First-principles data

β-germanium nitride, (0001)-oriented surface, t_film = 7.7 Å
functional: revPBE+D3(BJ)
conduction band minimum below the vacuum level: 5.01 eV

LiCdC12 [P6/mmm, no. 191], Hg substituting for Cd (Hg_Cd), substitution level 1/4
functional: DFT-PBEsol
DOS near E_F (about ±0.4 eV): 0.130 states/eV per atom

Ag [Fm-3m], Mn substituting for Ag, 1 in 27
functional: DFT-r2SCAN
remark: doubtful: the k-mesh, or the interpolation on it, may be too coarse
DOS near E_F (about ±0.4 eV): 0.255 states/eV per atom
spin polarization P close to the Fermi level: -0.92 %

Hf4ZrCN4 [Imm2, no. 44]
functional: DFT-r2SCAN
DOS near E_F (about ±0.4 eV): 0.271 states/eV per atom
excess enthalpy over a mechanical mixture of Immm Hf4ZrN5 and Immm Hf4ZrC5: -30.95 meV atom⁻¹

GeSiO4 [P2_1/c, no. 14], (0 1 0)-oriented surface, t_film = 6.5 Å
functional: DFT (LDA)
valence band maximum below the vacuum level: 8.67 eV

InGaO3 [R32, no. 155]
functional: DFT-PBEsol
unit cell dimension a: 5.272 Å
lattice parameter c: 13.89 Å

MnCoPd2 [Pmmm, no. 47], (1 1 0)-oriented surface, t_film = 4.4 Å
functional: MACE-MPA-0 (machine-learned potential)
surface energy: 1.45 J/m2

MgZnSe2 [P3m1], (11-20) surface, 6.1 Å film
functional: HSE06@PBE
computed direct band gap: 3.464 eV

rucklidgeite (PbBi2Te4) [R-3m, no. 166], freestanding sheet, layer count 1
functional: rev-vdW-DF2
average distance from each atom to its closest neighbor: 3.141 Å
thickness t measured between outermost atomic centres: 11.41 Å
unit cell dimension a: 4.440 Å

Mn2SiGe [P2_1, no. 4], (0 0 1)-oriented surface, t_film = 9.2 Å
functional: DFT-PBE
average distance from each atom to its closest neighbor: 2.351 Å
z_max − z_min of the slab's atomic positions: 8.575 Å
shortest interatomic distance d_min: 2.274 Å

Cs2GeCl6 [Fm-3m], (111) surface, 11.8 Å film
functional: revPBE
computed E_gap: 2.32 eV

zinc-blende gallium nitride [F-43m, no. 216], (1 1 0)-oriented surface, t_film = 6.4 Å
functional: DFT (LDA)
remark: doubtful: it includes the strain energy of another functional's geometry
surface energy: 2.37 J/m2

HfZrO4 [Pc]
functional: DFT (LDA)
remark: doubtful: it includes the strain energy of another functional's geometry
excess enthalpy over a mechanical mixture of P21/c HfO2 and P21/c ZrO2: 0.103 meV atom⁻¹

WMo2S3Se3 [Cm, no. 8]
functional: optB88-vdW
direction-averaged hole mass m_h (harmonic mean): 0.745 m₀

CsTlClBr [P4mm], (110) surface, 13.7 Å film
functional: DFT-PBE
surface energy: 0.06 J/m2

Ga5AlAs6 [P3m1], neutral Ga vacancy (site 2 of 5), 36-atom cell
functional: DFT-PBE
remark: doubtful: the moment doesn't fit the electron count, so bands are partly filled on this k-mesh
total spin magnetic moment of the cell: 0.801 μ_B
maximum spin magnetic moment on a single atom: 0.113 μ_B

CoAl3 [Pm-3m, no. 221]
functional: PET-OMat-S (machine-learned potential)
formation energy per atom: -0.22 eV/atom
experiment: CoAl3 (phase not stated): formation enthalpy = -36.4 kcal/mol (298 K)

La3CuGeSe7 [P6_3, no. 173], neutral Cu-on-Se antisite (Cu_Se) (site 1 of 3), 24-atom simulation cell, with respect to the elemental phases
functional: MACE-MPA-0 (machine-learned potential)
E_f: 2.62 eV

Ga4B2P5Sb [P3m1], neutral P-on-B antisite (site 2 of 2), 36-atom cell, from the pure elements
functional: r2SCAN+D3(BJ)-ATM
E_f: 0.20 eV

Cs2MnF6 [Fm-3m]
functional: PBE+U
maximum spin magnetic moment on a single atom: 2.847 μ_B

Zr3NbC4 [R-3m, no. 166]
functional: DFT-PBE
DOS near E_F (about ±0.4 eV): 0.244 states/eV per atom

GeSb2SeTe3 [R3m], sheet, 1 layer
functional: DFT (LDA)
remark: doubtful
valence band maximum below the vacuum level: 4.66 eV

In2SeS [Pmn21]
functional: DFT-PBE
formation energy per atom: -0.49 eV/atom

sodium chloride, Br substituting for Cl (Br_Cl), substitution level 1/27
functional: PBE0
computed width of the largest electronic gap close to E_F: 7.105 eV
computed energy separation between the highest filled and lowest empty states: 7.105 eV
experiment: undoped NaCl (rocksalt, Fm-3m): band gap = 8.4 eV (80 K, direct, Γ15(3/2)-Γ1 interband threshold, optical absorption)

AgSn2 [Fm-3m, no. 225], In substituting for Sn (In_Sn), substitution level 1/16
functional: r2SCAN+D3(BJ)+SOC
remark: doubtful: it includes the strain energy of another functional's geometry
substitutional energy: -0.29 eV

beta-Si3N4 [P63/m], neutral Si vacancy, 28-atom cell, Si-rich
functional: MACE-MPA-0 (machine-learned potential)
E_f: 11.61 eV

LiPbN [P4_2/mmc, no. 131]
functional: PET-OMat-S (machine-learned potential)
volume per atom: 17.5 Å³ per atom

C15 CaPt2, In substituting for Pt (In_Pt), substitution level 1/16
functional: AM05
DOS near E_F (about ±0.4 eV): 0.534 states/eV per atom

SnSiO4 [Pmn21], (100) surface, 7.4 Å film
functional: DFT-r2SCAN
average distance from each atom to its closest neighbor: 1.816 Å
z_max − z_min of the slab's atomic positions: 6.636 Å
shortest interatomic distance d_min: 1.625 Å

2H-silicon carbide, (10-10)-oriented surface, 16.0 Å thick hydrogen-passivated film
functional: SCAN
valence band maximum below the vacuum level: 5.13 eV

Cs3Cd2PbF9 [P-3m1, no. 164]
functional: PET-MAD-S 1.6+D3(BJ) (machine-learned potential)
volume per atom: 19.0 Å³ per atom

tin monoxide, In substituting for Sn (In_Sn) in a sheet, dopant: In, 5.56%
functional: DFT-PBEsol
work function: 4.73 eV